At the r²SCAN level, Sc2TiN3 [P4/nmm] shows a bulk modulus B of 234 GPa. According to r²SCAN, TmMnFe5Sn6 [No. 35] has a density of 8.78 g/cm³, an E_compound − E_competing phases of 40 meV per atom and a density of states at the Fermi level of 0.36 per eV per atom. According to HSE, Al3AsS3 [No. 20] has a calculated VBM–CBM gap of 2.95 eV. At the r2SCAN+U level, CoGe2O6 [No. 136] shows a maximum on-site magnetic moment of 0.89 μ_B, a saturation magnetisation μ_0M_s of 0.00 T and an energy of the lowest non-ferromagnetic order relative to the ferromagnetic state of -5 meV per magnetic atom. According to r2SCAN, with faces that a learned potential relaxed and DFT didn't, LaGe [Cmcm] has an E_form of a 5 nm particle from MLFF-relaxed slabs not re-relaxed in DFT of -0.712 eV per atom. According to r²SCAN, Y4InN5 [R-3m] has an E_form of -1.55 eV per atom. According to r2SCAN+rVV10, NiGeO4 [No. 62] has a rigidity modulus of 99 GPa and a tensile modulus of 255 GPa. At the r²SCAN level, Fe3Co2Ge3 [No. 63] shows a volume per atom of 12.4 Å³ per atom. At the r2SCAN+rVV10 level, Mg2RhCuSb2 [P-4m2] shows a net magnetic moment μ of 0.00 μ_B/atom. At the r²SCAN level, Ca2Ti3Ge4 [No. 14] shows an E_compound − E_competing phases of 66 meV per atom and a density of states at the Fermi level of 0.44 per eV per atom. According to r²SCAN, the (151) surface of Ta5B6 [Cmmm] has a surface formation energy of 3.19 J/m^2. According to r²SCAN, Zn7In2Te9 [P3m1] has an E_form of -0.51 eV per atom.